Crystal; Space group; System; Method; Remark; Result
PtCuAl3; #156; -; PBE; -; density of states within about 0.4 eV of the Fermi level 0.211 states/eV per atom
SnGeSiN4; P21/m; -; PBEsol; -; volume 13.0 Å³ per atom
Sr2SeS(110) slab; #123; slab thickness = 6.2 Å; HSE06@PBE; -; theoretical band gap 3.68 eV
TiGeSi; C2/c; (001) surface, 8.7 Å film; PBE; -; work function 3.81 eV
MgZnTe2(11-20) slab; #156; slab thickness = 6.6 Å; HSE06@PBE; -; ionization potential 6.07 eV
NbMoSe2Te2; #187; -; rev-vdW-DF2; -; density of states within about 0.4 eV of the Fermi level 0.508 states/eV per atom
HgZnS2; #186; point defect Cl_S (next to 1 Hg and 3 Zn), 1 out of 16; PET-OMAD-S (machine-learned potential); -; substitution energy 0.08 eV
normal spinel Zn2SnO4; -; -; r2SCAN+D3(BJ)-ATM; -; volume 11.4 Å³ per atom
YSc4N5; #12; -; PBEsol; -; "shear modulus (Hill average) 153.9 GPa; Young's modulus (Hill average) 368.4 GPa"
Pb2TiVO6; #123; point defect As_O (site 1 of 5), dopant: As, 16.7%; LDA; -; "lattice constant a 3.786 Å; lattice constant c 9.748 Å; mean distance from the doped site to its 2 nearest neighbours 2.634 Å; change in volume per atom 22.12 %"
Fe2As(001) slab; #129; slab thickness = 5.8 Å; PBEsol; -; work function 4.26 eV
CaCdC2O6; #148; -; PBEsol+D3; -; volume 11.6 Å³ per atom
HfSiO4(110) slab; #141; slab thickness = 4.7 Å; HSE06@PBE; -; ionization potential 9.13 eV
ScVTe10; #38; two-dimensional crystal, number of layers: 2; LDA; -; net moment 0.06 μB per atom
CsCl-type IrAl(110) slab; -; slab thickness = 10.6 Å; PBE; -; work function 4.99 eV
HfSnO4; Cmmm; (100) surface, 10.2 Å film; PW91; -; theoretical band gap 1.10 eV
Ta2Pt2SSe7; #6; -; PBE+D3(BJ); -; energy of formation -0.54 eV per atom
GeSiO4(110) slab; #20; slab thickness = 5.0 Å; PBE; -; electron affinity 4.10 eV
Ga4AlSb5; #160; -; PET-OMat-S+D3(BJ) (machine-learned potential); without LO-TO splitting; top optical phonon 328 cm⁻¹
Pd2Si(10-10) slab; #189; slab thickness = 22.4 Å; PBEsol; -; density of states within about 0.2 eV of the Fermi level 0.240 states/eV per atom
Hf3ZrO8; #121; neutral point defect Va_O (next to 2 Hf), calculated in a cell of 24 atoms; PBE; -; largest shift of a host atom 0.117 Å
Ru5Rh2; #12; -; PET-OMat-S (machine-learned potential); -; bulk modulus 281 GPa
Al2PAs(11-20) slab; #160; slab thickness = 7.9 Å; WC; -; electron affinity 4.50 eV
HfZrBr8; P2; neutral Br vacancy (site 4 of 4), 30-atom cell; vdW-DF2; -; "net spin moment of the cell 1 μB; largest spin moment on one atom 0.420 μB"